Computed values

## Cs2SBr4 in I4/mmm
r²SCAN+rVV10 results
formation energy from the elements: -1.14 eV atom⁻¹

## In2GaSn3 in Cmmm
DFT-r2SCAN results
formation energy from the elements: 0.15 eV atom⁻¹